First-principles data

ScSbSe2Te, 2D slab, +0.5% biaxial strain in its plane
functional: DFT-LDA
remark: doubtful
electron affinity: 4.25 eV

WSeTe, sheet
functional: r2SCAN meta-GGA
remark: doubtful
electron affinity: 4.08 eV

HfSn3Se6S2, sheet, -1.5% biaxial strain in its plane
functional: DFT (PBE)
electron affinity: 5.53 eV

thorium telluride (ThTe3), 2D slab
functional: HSE06 hybrid DFT
electron affinity: 4.57 eV